DFT results

Q: What does HSE give for a nearest-neighbor Bi_Si–Au_Si pair in c-silicon (charge -1, spin 1/2, about C1 symmetry, nucleus: Si with 3 Si at 2.32 to 2.36 Å and 1 Au at 2.38 Å, with the most spin) (remark: the isotropic part lacks core polarization)?
A: The ²⁹Si a_iso is -109 MHz and the silicon-29 dipolar hyperfine coupling constant (A∥ − A_iso)/2 is -24.7 MHz.